First-principles data

compound; space group; case; method; result
Au5Zn2Al2; C2/m; (010) surface, 4.4 Å film; PET-OMat-S (machine-learned potential); surface energy σ 0.6 J m-2
orthorhombic PdRu3Si3Zr2; Amm2, no. 38; -; HSE06 hybrid DFT; mean density of states in a window of roughly ±0.4 eV centred on E_F 0.419 states/eV per atom
WMoS3Se; P2/m; sheet, 2 layers; rVV10; electron affinity 4.6 eV
NaBe4As3; R-3m; neutral Be vacancy (4-fold site), 32-atom cell, from the pure elements; PET-MAD-S 1.6 (machine-learned potential); formation enthalpy 0.7 eV